{"compound": "ferroelectric LN", "system": "Pt replacing Nb", "method": "HSE06", "remark": "this charge state isn't settled", "closest platinum–oxygen distance, charge state -2 [Å]": 2.01, "displacement of Pt from the lattice site in charge state -2 [Å]": 0.17, "closest platinum–oxygen distance, charge state -3 [Å]": 2.00, "displacement of Pt from the lattice site in charge state -3 [Å]": 0.16, "closest platinum–oxygen distance, charge state -5 [Å]": 1.99, "displacement of Pt from the lattice site in charge state -5 [Å]": 0.16}
{"compound": "amorphous multicomponent oxide with In, Ga and Zn cations in a mole ratio of 2:3:1", "system": "O atom (neighbours Ga at 1.84 Å (which has 4 O), Ga at 1.91 Å (5 O), In at 2.22 Å (5 O); 2.49 Å from the defect) at an O vacancy (charge 0; the missing O was bonded to 1 In and 2 Ga; nearest metals Ga at 1.5 Å, In at 1.9 Å, Ga at 2.4 Å, Ga at 3.3 Å and Ga at 3.7 Å)", "method": "HSE06 on r²SCAN geometries", "remark": "such values missed their lab check; a learned potential made the glass", "¹⁷O quadrupolar coupling constant C_Q [MHz]": 5.48, "electric field gradient asymmetry parameter": 0.01}
{"compound": "cobalt monosilicide", "space_group": "P2_13", "system": "freestanding 1.1 nm (100) film, 20 atomic layers, both faces Co/Si-terminated and cut 0.87 Å above the next Co/Si layer, with 5.2 Cl atoms/nm² adsorbed in an ordered layer on the top face, 300 K, current along the less conductive in-plane <100> axis", "method": "PBEsol on rescaled r²SCAN geometries", "remark": "not checked against measurements; functionals differ widely on its moments", "ballistic conductance per unit width at E − E_F = -0.2 eV [G₀/nm]": 3.23, "ballistic conductance per unit width at E − E_F = -0.1 eV [G₀/nm]": 3.45, "ballistic conductance per unit width at E − E_F = +0.1 eV [G₀/nm]": 3.16, "ballistic conductance per unit width at E − E_F = +0.2 eV [G₀/nm]": 2.53}
{"compound": "amorphous In-Ga-Zn oxide (In:Ga:Zn = 3:1:2)", "system": "O atom (neighbours Ga at 1.93 Å (which has 4 O), Zn at 1.98 Å (4 O), In at 2.27 Å (5 O), In at 2.31 Å (6 O); 2.77 Å from the defect) at an O vacancy (charge +2; the missing O was bonded to 2 In, 1 Ga and 1 Zn; nearest metals In at 1.9 Å, Ga at 2.0 Å, In at 2.6 Å, In at 2.9 Å and Zn at 3.2 Å), 1 eV broadening, energy scale calibrated to ZnO's measured peak", "method": "r²SCAN with half a core hole", "remark": "not checked against measurements; a learned potential made the glass; includes a lasting rearrangement of the glass", "O K-edge absorption intensity at the top of peak 1 of 2 (as a cross section) [Mb]": 1.06, "oxygen K-edge photoabsorption cross section at peak 2 of 2 [Mb]": 1.21}
{"compound": "initially bare InP(110), after adsorbing 12.2 Br per nm²", "system": "reaction 1/2 Br2(g) → Br(surface), 1.47 nm² cell", "method": "(RPA+rSE)@PBEsol//r²SCAN+rVV10", "remark": "r2SCAN+rVV10 missed its lab check on metals; a rebuilt layer, which a real surface needn't reach", "integral reaction energy at this coverage, averaged from zero coverage [eV]": -1.38}
{"compound": "monoclinic hafnia", "space_group": "P2_1/c", "system": "defect pair of an O vacancy and S replacing O, on the O site with 3 Hf neighbours at a mean 2.08 Å and the O site with 3 Hf neighbours at a mean 2.08 Å, net spin 0 μB at charge 0 and 1 μB at charge -1, in a metastable form at charge 0", "method": "HISS + one-dimensional multiphonon theory with HSE06 coupling", "remark": "one charge is never the lowest (negative U); near or past the s-wave limit, so it only shows fast capture; such values missed their lab check badly, and real capture can be far faster", "σ_n (direct multiphonon, 300 K, q = 0) [cm²]": 1.1e-14}
{"compound": "diffusion of the interstitial H along the coincidence interface of Si-terminated CoSi2(111) with Ti(0001)", "system": "matched at 7:12 surface cells, rotated by 10.9°, Ti strained by -2.2% and -2.2%", "method": "r2SCAN", "remark": "this method missed its lab check; an idealized interface; the host has moments that may be an artifact; the defect probably lies lower away from the interface; not relaxed in its magnetic state; the interface was relaxed in a higher electronic state", "migration barrier along [-101] [eV]": 0.83, "migration barrier along [1-21] [eV]": 0.83, "lowest activation energy for migration along the boundary minus that in the bulk [eV]": 0.63, "migration barrier in the easiest direction minus the bulk's, plus the segregation energy [eV]": -0.83}
{"compound": "binding of C2O4²⁻ to [Ru(C2O4)2(H2O)2]⁻ in water to give [Ru(C2O4)3]³⁻ and 2 H2O", "system": "ligand, in any protonation state: oxalate", "method": "ωB97M-V/C-PCM//B3LYP-D4 with no outer waters", "remark": "the same calculation in ωB97M-V/SMD missed its lab check", "binding constant expressed as log10 K at 25 °C": 19.7}
{"compound": "TiSi", "space_group": "Pnma", "system": "Y migration by the vacancy mechanism, on Ti's site, paired with a vacancy of Ti, axes b < c < a, rich limits set by the pure elements or spontaneous vacancies, ignoring other compounds", "method": "PBEsol on r²SCAN geometries", "remark": "the same calculation in r2SCAN missed its lab check; diffusion in real samples may be far faster", "Q with thermal equilibrium vacancies (Ti-rich limit) [eV]": 6.71, "Q with thermal equilibrium vacancies (Si-rich limit) [eV]": 5.00}
{"compound": "amorphous In-Zn oxide (In:Zn = 1:2)", "system": "Zn atom (neighbours O at 1.94, 1.96 and 2.03 Å; H at 1.66 Å; nearest metal Zn at 2.95 Å; 1.66 Å from the defect) at an O vacancy holding one H (charge +1; as H on metal; the missing O was bonded to 4 Zn; nearest metals Zn at 1.8 Å, Zn at 1.8 Å, Zn at 2.0 Å, Zn at 2.4 Å and Zn at 3.1 Å)", "method": "LAK ΔSCF on r²SCAN geometries", "remark": "not checked against measurements; a learned potential made the glass; without the cell's charged background, about 0.2 eV higher per unit of positive charge", "E_B(Zn 2p) − ⟨E_B(Zn 2p, defect-free film)⟩ [eV]": 0.25}
{"compound": "bilayer model 2 of a-SiO2 on top of a-InGaZnO4", "system": "O atom (bonded to 1 H at 0.97 Å, 2 In at 2.14 to 2.20 Å and 1 Zn at 2.21 Å; bonded to the added H; 0.6 Å into the amorphous InGaZnO4 from the interface) at a Ga vacancy with added H (charge -2; 1.1 Å into the amorphous InGaZnO4 from the interface) in a stack", "method": "r²SCAN ΔSCF on HSE06 geometries", "remark": "atoms' shifts narrowly missed their lab check; one small model of the interface; includes a wider rearrangement of the stack; atoms move off their sites", "ΔE_B(O 1s) referenced to the average line position inside the a-InGaZnO4 layer without the defect [eV]": 0.91}
{"compound": "isolated slab with 6 metal-atom layers built from bulk P21/c ZrO2 in the (-111) orientation", "system": "with 2 H2O taken up on each face, doped with 1 Al for Zr and 1 interstitial H per 44 Å² cell, dopants in the outermost cation layer", "method": "r²SCAN+rVV10", "remark": "not checked against measurements; sensitive to the arrangement of H; the k-mesh can miss a band edge", "ionization potential (IP) at the face nearest the dopants [eV]": 6.15, "ionization energy at the surface far from the dopants [eV]": 6.59, "electron affinity of the surface near the dopants [eV]": 1.94, "electron affinity (EA) at the face farther from the dopants [eV]": 2.38, "theoretical bandgap (counting any surface states) [eV]": 4.2}